monoclinic CrCoS<sub>3</sub> [P2<sub>1</sub>/m], at T = 300 K
functional: r²SCAN
phonon frequency below which 50% of the heat is carried: 75 1/cm
phonon frequency below which 90% of the heat is carried: 180 1/cm

6H-MoCr<sub>2</sub>Ba<sub>3</sub>O<sub>9</sub>, at T = 300 K
functional: r2SCAN+U
phonon frequency below which 50% of the heat is carried: 60 1/cm
phonon frequency below which 90% of the heat is carried: 225 1/cm

monoclinic CaMn<sub>3</sub>O<sub>13</sub>P<sub>3</sub> [P2<sub>1</sub>/m], at T = 600 K
functional: r2SCAN+U
phonon frequency below which 50% of the heat is carried: 78 1/cm
phonon frequency below which 90% of the heat is carried: 404 1/cm

La2(CN2)NCl [Cmmm], at 300 K
functional: r²SCAN
phonon frequency below which 50% of the heat is carried: 62 1/cm
phonon frequency below which 90% of the heat is carried: 215 1/cm

orthorhombic Ta<sub>2</sub>CuO<sub>6</sub>, at T = 300 K
functional: r²SCAN
phonon frequency below which 50% of the heat is carried: 75 1/cm
phonon frequency below which 90% of the heat is carried: 135 1/cm

Zn2SeS [R3m], at 600 K
functional: r²SCAN
phonon frequency below which 50% of the heat is carried: 43 1/cm
phonon frequency below which 90% of the heat is carried: 92 1/cm

orthorhombic Al<sub>2</sub>SiO<sub>4</sub>F<sub>2</sub> [Pnma], at T = 300 K
functional: r²SCAN
phonon frequency below which 50% of the heat is carried: 110 1/cm
phonon frequency below which 90% of the heat is carried: 277 1/cm

Zr5Ge3 [P63/mcm], at 600 K
functional: r²SCAN
phonon frequency below which 50% of the heat is carried: 81 1/cm
phonon frequency below which 90% of the heat is carried: 184 1/cm

monoclinic CaFe<sub>3</sub>O<sub>13</sub>P<sub>3</sub> [P2<sub>1</sub>/m], at T = 600 K
functional: r2SCAN+U
phonon frequency below which 50% of the heat is carried: 64 1/cm
phonon frequency below which 90% of the heat is carried: 258 1/cm

Ba3MnS5 [I4/mcm], at 300 K
functional: r2SCAN+rVV10
phonon frequency below which 50% of the heat is carried: 32 1/cm
phonon frequency below which 90% of the heat is carried: 123 1/cm

rhombohedral PdNiO<sub>3</sub> [R-3], at T = 300 K
functional: r2SCAN+U
phonon frequency below which 50% of the heat is carried: 88 1/cm
phonon frequency below which 90% of the heat is carried: 166 1/cm

cubic Cu<sub>3</sub>Y<sub>3</sub>Sb<sub>4</sub> [I-43d], at T = 300 K
functional: r²SCAN
phonon frequency below which 50% of the heat is carried: 48 1/cm
phonon frequency below which 90% of the heat is carried: 135 1/cm